Simulation summary

Calculations on Au2CdSiSeTe3 [Cm, monoclinic] (using the Ag2CdSiSeTe3 cell parameters) with HSE yield a calculated band gap of 0.41 eV.
Calculations on Ba2SrIn [P4/mmm, tetragonal] with HSE yield a lowest optical phonon at the zone centre (negative if imaginary) of 48.06 cm⁻¹.
Calculations on In5Al2As7 [R3m] (on the lattice of In5Al2P7) with HSE yield a calculated smallest direct gap of 1.488 eV.
With LAK, we obtain for BaRaZrSnO6 [F-43m, cubic] an energy of mixing from Ra2ZrSnO6 and Ba2ZrSnO6 in the Fm-3m structure of 1.792 meV/atom.
Calculations on W4Mo3 [R-3m] with MACE-MPA-0 (machine-learned potential) yield a bulk modulus of 344 GPa.
Calculations on ScAs3Se4Te2 [Cm, monoclinic] (using the ScSb3Se4Te2 cell parameters) with MACE-MPA-0+D3(BJ) (machine-learned potential) yield a lowest optical phonon at the zone centre (negative if imaginary) of -47.65 cm⁻¹.
Calculations on Ca2AgSn [Fm-3m] with OFR2 yield a density of states within about 0.2 eV of the Fermi level of 0.415 states/eV per atom and a mean Fermi velocity of 5.769 10⁵ m/s.
With TM, we obtain for γ-molybdenum monocarbide ((0001)-plane biaxial strain: +1%) a density of states within about 0.2 eV of the Fermi level of 0.212 states/eV per atom, a mean Fermi velocity of 5.587 10⁵ m/s, an energy relative to the unstrained cell of 4.853 meV/atom and a mean in-plane stress, positive in tension of 7.528 GPa.
Calculations on LaPdGaSn [R3m, rhombohedral] (using the LaPdGaAl cell parameters) with r²SCAN yield a mean distance to the nearest neighbour of 2.708 Å and a mean distance from the Sn site to its 6 nearest neighbours of 2.800 Å.
With r²SCAN, we obtain for AcZn2PN4 [I-42m, tetragonal] ((100)-plane biaxial strain: +1.5%) an energy relative to the unstrained cell of 3.849 meV/atom and a mean in-plane stress, positive in tension of 3.200 GPa.
Calculations on Ag2SrI4 [C2/m, monoclinic] with HSE (remark: doubtful: it includes the strain energy of another functional's geometry) yield an energy of formation of -1.10 eV per atom.
With optB86b-vdW+SOC, we obtain for Ba2ZrFeO6 [Fm-3m, cubic] a net moment of 0.20 μB per atom.